Computed values

Formula  Symmetry  Method  Average interband contribution to Im(ε) in the 800–2500 nm range
ZrNbC2  No. 123  r2SCAN  9.9